PBE predicts that Cu$_7$InO$_4$ (C2/m, #12) has a reciprocal of the direction-averaged inverse hole effective mass of 1.393 m0. LDA predicts that Al$_2$N$_5$Sc$_2$Y (R3m, #160) (remark: doubtful: the gap is so narrow that the bands may be inverted) has a reciprocal of the direction-averaged inverse hole effective mass of 0.429 m0. r²SCAN predicts that Ge$_3$S$_4$Sn (Pm, #6) has a reciprocal of the direction-averaged inverse hole effective mass of 0.455 m0. r²SCAN gives La2ScAlO6 (I4/m) (at 4 GPa) a reciprocal of the direction-averaged inverse hole effective mass of 1.001 m0. PBEsol gives YNbO4 (P-4m2) (at 6 GPa) (remark: doubtful) a reciprocal of the direction-averaged inverse hole effective mass of 1.327 m0. r2SCAN+rVV10 predicts that GaInO$_4$Zn (R3m, #160) (under biaxial strain of +1.6% in the (0001) plane, other dimensions fixed) (remark: doubtful) has a reciprocal of the direction-averaged inverse hole effective mass of 1.189 m0. PBEsol+U gives Mg$_2$O$_8$SSe (Amm2, #38) a reciprocal of the direction-averaged inverse hole effective mass of 2.181 m0. PW91 gives Mg4Al6O12S (I-43m) (remark: doubtful) a reciprocal of the direction-averaged inverse hole effective mass of 3.311 m0.